Calculated properties

We ran PBEsol on HSE06 geometries on C on N's site next to C on N's site in h-BN (P63/mmc) (at the measured lattice, charge +1, spin 1/2, about C2v symmetry, nucleus: B with 2 N at 1.42 to 1.43 Å and 1 C at 1.52 Å, 1.52 Å from the atom with the most spin, mean of 2 alike) and found that its isotropic component of the boron-11 hyperfine interaction is -5.77 MHz, its A_dip(¹¹B) (A∥ = A_iso + 2A_dip) is -0.59 MHz, its e²qQ/h for ¹¹B is 3.86 MHz and its Voronoi spin population of the atom is 0.009 electrons. When the reaction CO2* → CO* + O* on Al/Ru-terminated RuAl(110) is calculated with harmonic transition-state theory on r2SCAN+rVV10//rev-vdW-DF2 (remark: the same calculation in rev-vdW-DF2 missed its lab check on barriers; the slab's lower magnetic state isn't used), the log10(k_f/s⁻¹) at 200 °C is 11.6, the log10(k_f/s⁻¹) at 300 °C is 11.9, the log10(k_f/s⁻¹) at 400 °C is 12.0, the log10 of the backward rate constant in site⁻¹ s⁻¹ at 300 °C and unit coverages is -3.7 and the reactive sticking coefficient at 300 °C (log10) is 0.0. When the gas-phase protolysis Cu(hfac)(cod) + HCl → Cu(cod)Cl + Hhfac (Hhfac: hexafluoroacetylacetone (enol), cod: 1,5-cyclooctadiene, hfac: hexafluoroacetylacetonate) is calculated with PW6B95-D3(BJ) on a saddle from the learned potential OrbMol-v2 (remark: not checked against measurements; DFT didn't confirm this saddle), the singlet transition-state energy without ZPE relative to the free reactants is -6.1 kJ mol⁻¹. When the N-N pair (NO–NO) in monoclinic ZnGaInO4 (#10) (Ga and Zn ordered in rows, charge +2, spin 1, on the O site with 2 Ga and 2 Zn at a mean 1.99 Å and the O site with 3 In and 1 Zn at a mean 2.12 Å, about C1 symmetry, nucleus: O with 2 Ga at 1.90 to 1.96 Å and 2 Zn at 2.02 to 2.10 Å, 3.64 Å from the atom with the most spin) is calculated with HSE06 (remark: the ground state is unsure), the ¹⁷O HFC principal value A_ii (lowest in magnitude) is -4.87 MHz, the intermediate-magnitude principal value of the ¹⁷O hyperfine tensor is -4.98 MHz, the principal component of A(¹⁷O) with the largest absolute value is -9.19 MHz and the core-polarization contribution to the ¹⁷O isotropic hyperfine coupling constant is 0.89 MHz. We ran rev-vdW-DF2 on MoO2Cl2 adsorbed on Si-terminated Mo3Si(110) precovered with 11.8 O per nm² (1.35 nm² cell) (remark: the surface itself rearranges; the layer rearranges into a higher form than its reference, and a lower one may exist; it may split as it lands; the layer has a lower arrangement that the search missed) and found that its shortest Mo-Si distance (adsorbate Mo, surface Si) is 2.42 Å, its shortest bond from adsorbate Mo to surface Mo is 2.93 Å, its shortest Cl-Si distance (adsorbate Cl, surface Si) is 2.17 Å, its shortest O-Si distance (adsorbate O, surface Si) is 1.67 Å, its shortest O-Mo distance (adsorbate O, surface Mo) is 2.16 Å and its longest Mo-Cl bond length in the adsorbate is 2.62 Å. We ran rev-vdW-DF2 on Co_5 cluster on monolayer MoTe2 (no reaction with the surface) (remark: the same calculation in r2SCAN+rVV10 missed its lab check; an atom lies within the surface; rests on an intact structure that is metastable against reacting with the surface; the flat form isn't level) and found that its energy of the non-flat (heaped or upright) geometry referenced to the flat-lying geometry is -1.09 eV. We ran PBEsol ΔSCF on r2SCAN+rVV10 geometries on an F atom (bonded to Mo; F-Mo 1.84 Å; one of 2 alike) of intact adsorbed MoF6 on pristine anatase TiO2(101) (coverage = 0.86/nm2) (remark: its lab check passed, but had no case like this; at best metastable, as a reacted form is lower) and found that its binding energy E_b of the fluorine 1s level with respect to the vacuum level of the surface without adsorbates (calibrated to one measured line) is 690.27 eV. We ran RPBE//rev-vdW-DF2 on the reaction PtCl2(CO)2* → PtCl2(CO)* + CO* on Si-terminated PtSi(011) (axes b < a < c) precovered with 3.8 N(CH3)2 per nm² (lateral cell area: 1.58 nm²) (remark: any barrier to entering the layer is left out; DFT didn't follow the whole path) and found that its E_TS relative to the gas-phase reactant is 1.88 eV.